Q: What does RPBE//r²SCAN+rVV10 give for the reaction O-H* + NiCp2 → O-Ni(C5H5)* + CpH (first ligand exchange) on hydroxylated α-Al₂O₃(0001) with 15.3 bridging OH/nm² (1.37 nm² cell) (remark: r2SCAN+rVV10 missed its lab check on barriers)?
A: The activation barrier (from the adsorbed state) is 2.11 eV, the transition-state energy (relative to the separated reactants) is 2.34 eV, the reverse barrier (from an intermediate) is 0.58 eV and the overall barrier (largest rise from any state to a later one, desorption included) is 2.34 eV.